DD-RSH-CAM + a hydrogenic model with r2SCAN's band mass predicts that F on Se's site in rhombohedral Bi2Se3 (R-3m) (on the 6c site with 3 Bi neighbours at a mean 2.85 Å) (remark: spin-orbit coupling matters here, and is left out; this method missed its lab check) has a (+1/0) CTL above the VBM of 0.75 eV and a (+1/0) CTL below the CBM of 0.00 eV.
DFT-PBEsol gives polar orthorhombic (Pca21) Hf0.75Zr0.25O2 with Si on 3.12% of the cation sites (stress-free, one quasi-random Hf23Zr8SiO64 cell) (remark: not checked against measurements) an average ion-clamped dielectric constant ε∞ of 5.19.
harmonic transition-state theory on optB88-vdW//rev-vdW-DF2 predicts that the reaction Rh(acac)(cod)* → Rh(acac)* + cod* on Rh(111) precovered with 23.5 B per nm² (1.57 nm² cell, acac: acetylacetonate, cod: 1,5-cyclooctadiene) (remark: the same calculation in rev-vdW-DF2 missed its lab check on clean surfaces' barriers; the layer has a lower arrangement that the search missed; the barrier may be far too high, as the path may not begin at the reactant's lowest pose; the surface itself rearranges; the layer rearranges into a higher form than its reference, and a lower one may exist; the search may have missed a lower arrangement of the layer; the path may rise further; only an estimate, as no saddle converged; may be too fast, as any rise to the separated fragments isn't counted) has a base-10 logarithm of the reactive sticking coefficient at 300 °C of 0.0.
PBEsol ΔSCF on r2SCAN+rVV10 geometries predicts that a C atom (in C4H12N2Sb; bonded to 3 H and N; one of 4 alike) of the adsorbed product of the step O-H* + Sb(NMe2)3 → O-Sb(NMe2)2* + HNMe2 on α-cristobalite SiO2(101) with 4.9 single silanols per nm² (coverage 0.61 per nm²) (remark: not checked against measurements; the product may have lower forms; less sure, as electrons probably drifted into a level that the hole pulls down) has a core-level C 1s binding-energy shift (relative to C bonded to 3 H and N in gaseous Sb(NMe2)3) of 0.19 eV.
BEEF-vdW on rev-vdW-DF2 geometries gives an ordered monolayer of C6H6O (R-OH → RO* + H*, R = phenyl, H* on a surface anion) on adsorbate-free wurtzite-structure ZnO(10-10) (remark: this kind of calculation missed its lab check) a coverage Γ of lowest E per molecule (tested at 2.39, 2.98 and 3.98) of 2.98 molecules/nm².
DFT (r2SCAN) predicts that Fe incorporated on the Si sublattice in zinc-blende Si0.5Ge0.5 (F-43m) (ordered alloy, total magnetic moment 4 μB for q = 0 and 5 μB for q = -1) (remark: the spin is unsure; depends on the cell's size; from an extrapolated curve; such values missed their lab check) has a ΔE_rel at q = 0, initial geometry q = -1 of 0.02 eV and a S (q = 0, from the q = -1 geometry) of 1.3.
DFT (r2SCAN) gives a Zn atom (bonded to 4 O; 2.38 Å from the defect) at interstitial H (charge -1; as a hydroxyl; nearest metals Zn at 2.4 Å, Zn at 2.5 Å, Zn at 2.5 Å, Zn at 2.6 Å and Ga at 2.8 Å) in gallium zinc oxide (amorphous, 1 Ga per 5 Zn) (remark: such values missed their lab check; a learned potential made the glass; metals trap two of the electrons, and in HSE06 such forms are almost never as stable as charge +1; includes a lasting rearrangement of the glass; the sign means little, as η is near 1) a ⁶⁷Zn C_Q of -14.9 MHz and an asymmetry ηQ of the quadrupole coupling tensor of 0.96.
HSE06-D3(BJ)//r2SCAN+rVV10 predicts that the etch step (*Ge)SiF3 + HF(g) → *GeH + SiF4(g) (HF breaking the last Si-Ge back bond) on H-covered Ge(111) with one adatom bound to each topmost Ge (simulation cell of 1.25 nm²) (remark: its k-points omit Γ, so the gap may be too wide) has a calculated thin-slab bandgap (before the etch step, surface states included) of 1.82 eV, an energy of the highest occupied state of the initial slab, referenced to vacuum of -5.27 eV, a lowest unoccupied level of the slab relative to the vacuum level before reaction of -3.45 eV, a calculated thin-slab band gap including surface states at the transition state of 1.83 eV, a calculated gap between the highest occupied and lowest unoccupied levels of the thin slab, surface states included, after the step and loss of any gaseous product of 1.82 eV and a vacuum-aligned highest occupied level of the product slab, free of gaseous products of -4.87 eV.
PBEsol on HSE06 geometries gives a pair made of C incorporated on the O sublattice and Sc incorporated on the Zr sublattice in m-O2Zr (charge 0, spin 1/2, on the O site with 3 Zr at a mean 2.09 Å, about C1 symmetry, nucleus: Zr with 6 O at 2.11 to 2.29 Å and 1 C at 2.22 Å, 2.22 Å from the atom with the most spin) (remark: this charge is never the stable one) a ⁹¹Zr quadrupole coupling constant CQ of -33.5 MHz and a net spin within the atom's Voronoi cell of 0.027 electrons.
CCSD(T)//ωB97X-D3(BJ) gives the gas-phase dissociative ionization e⁻ + BMe2(NHtBu) → BMe(NHtBu) + CH3⁺ + 2 e⁻ (remark: not checked against measurements) a thermodynamic energy threshold E_thr at 0 K of 14.10 eV.
r2SCAN+rVV10 gives the band of the wag of NH2 bonded to Al (the lower in wavenumber of 2 such; one mode per cell) at the reacting site after the step N-H* + HfCl4 → N-HfCl3* + HCl on saturated AlN(10-10) with one Al–NH2 bond per topmost Al and one N–H bond per topmost N (in-plane cell area of 0.9 nm²) (remark: noisy force constants; the product may have lower forms; less sure, as it couples to atoms that were held) a relative contribution of the named vibration to the band of 47 %.
r2SCAN+rVV10 predicts that a single W adatom on Cu(100) with Mg in a quarter of its top layer (remark: not checked against measurements; a lower route may have been missed; the adatom is metastable, as it's lower once it enters or rearranges the surface; functionals disagree on its spin; the added element's arrangement is assumed) has a lowest-barrier direction's hop activation energy of 0.767 eV and an activation energy for adatom exchange with a surface atom of 0.563 eV.
LAK on r2SCAN geometries gives an O atom (bonded to 2 Ga and 1 Zn; 3.70 Å from the defect) at an O vacancy holding two H (charge 0; as two H on metals; the missing O was bonded to 2 Ga and 1 Zn; nearest metals Ga at 1.7 Å, Ga at 2.0 Å, Zn at 2.4 Å, Zn at 3.0 Å and Zn at 3.3 Å) in amorphous Ga-Zn oxide (Ga:Zn = 1:1) (remark: such values missed their lab check; a learned potential made the glass) a nuclear quadrupole coupling constant C_Q of ¹⁷O of 4.35 MHz.
rev-vdW-DF2 gives the reaction cyclo[CCHCHCHCHCH]* + O* → cyclo[CCCHCHCHCH]* + OH* on Ir(100) (remark: the barrier may be too low, as DFT didn't follow the whole path) a carbon-hydrogen distance in the activated complex (bond being broken) of 1.51 Å, a forming H-O bond distance at the TS of 1.13 Å, a transition-state imaginary-mode wavenumber with immobile slab atoms, sign dropped of 756 cm^-1, a Q_ads^TS (Bader, net) of -0.83 e and a zero-point vibrational energy correction to the forward reaction barrier of -0.14 eV.
HSE06 on r2SCAN+rVV10 geometries predicts that polar orthorhombic HfO2 (space group 29) with cation-site Eu at 6.25% and compensating O vacancies on 1.56% of the O sublattice (fully relaxed, single Hf30Eu2O63 SQS) (remark: not checked against measurements; 4f levels left out) has a calculated electronic band gap (counting any defect levels) of 4.91 eV.
optB86b-vdW on r2SCAN geometries gives Os on N's site in V2N (P-31m) (the lowest of the inequivalent sites) (remark: not checked against measurements) a defect formation energy of dissolved Os, chemical potentials set by bulk Os and N2 of 7.18 eV.
PW6B95-D3(BJ)//ωB97X-D3(BJ) gives MoOCl2F2 + HF → MoOClF3 + HCl (gas-phase protonolysis) (remark: the same calculation in ωB97M-V missed its lab check on activation energies) an enthalpy of activation at 298 K (singlet pathway, from separated reactants) of 27.5 kJ/mol.
rev-vdW-DF2 gives an ordered monolayer of the carboxylic acid C5H10O2 (R-COOH → RCOO* + H*, R = butyl, H* on a surface anion) on pristine (010) surface of β-Ga2O3 (grafting density 1.46 molecules/nm², 1 per simulation cell) a number of gauche defects in the tails of 0 per cell, an average number of bonds to the surface of 2 per molecule and a mean bonding distance between oxygen in the molecule and gallium in the surface of 1.94 Å.
r2SCAN+rVV10 predicts that the etch step (*Si)(*SiF)2SiF + Cl(g) → (*Si)(*SiF)SiClF + *SiF• (Cl• breaking the Si-Si chain bond) on Si(110), with one F on each top Si atom (1.25 nm² cell) (remark: other bonds change too; the saddle covers only a later part of the step; the saddle may be that of another motion) has a Si-Cl distance at the transition state (a bond that the reaction forms) of 2.04 Å, a TS bond distance of the Si–Si bond cleaved in the reaction of 3.85 Å and a lower limit on the imaginary-mode frequency νi at the saddle point of 451 cm^-1.
hybrid DFT (HSE06) predicts that the N-decorated V_O near the interface between the (001) face of monoclinic HfO2 and amorphous SiO2 (distance to interface 2 = 0.8 Å, in m-HfO2) (remark: one site in one model; the passivant doesn't stay bonded at the defect; includes a wider rearrangement of the stack; this method missed its lab check) has a CTL (+5/+4) relative to the m-HfO2 VBM of 0.65 eV.
r2SCAN+rVV10 gives the etch step *CoF + *F → CoF2(g) (the Co is an adatom, and takes F from the terrace) on Co(0001) with 1.2 F/nm² on the terrace (surface area of 0.84 nm² per cell) (remark: not checked against measurements; the initial surface has a lower form; the open-shell product is less sure) a ΔE_rxn including desorption of the products of 2.77 eV.
DFT (r2SCAN) predicts that B on N's site next to Mg on B's site in h-BN (P63/mmc) (at the measured lattice, charge -1, atom: Mg with 3 N at 1.93 to 2.24 Å and 1 B at 2.31 Å, part of the defect) (remark: leaves out electrons in basins with no nucleus) has a Mg Bader charge q (ground state) of 1.61 e.
r2SCAN molecular dynamics gives one impact of a neutral 50 eV Ar atom on HfO2(-111) (monoclinic, clean surface) (θ = 75°, impact parameters 1.67 Å to Hf at 0.9 Å below the top and 1.94 Å to O at 0.4 Å below the top, T = 0 K, depth z positive into the slab from the highest host atom, z < 0 above it) (remark: one trajectory, not a mean) a potential energy change ΔV at 25.9 fs along the trajectory of 0.06 eV, a potential energy change ΔV at 30.1 fs along the trajectory of 0.02 eV, a potential energy change ΔV at 55.3 fs along the trajectory of 1.90 eV, a potential energy change ΔV at 61.4 fs along the trajectory of 5.82 eV, a potential energy change ΔV at 77.2 fs along the trajectory of 2.17 eV and a potential energy change ΔV at 107.4 fs along the trajectory of 1.77 eV.
harmonic transition-state theory on optB88-vdW//rev-vdW-DF2 gives the surface reaction SiH2F_ads → SiHF_ads + H_ads on NiSi(010) terminated by both Ni and Si atoms (axis convention b < a < c) (remark: the same calculation in rev-vdW-DF2 missed its lab check on barriers; the saddle has no imaginary mode on a rigid slab; the barrier may be too low, as DFT didn't follow the whole path) a 300 °C reverse rate constant per site at unit coverages, log10(k/s⁻¹) of 6.8.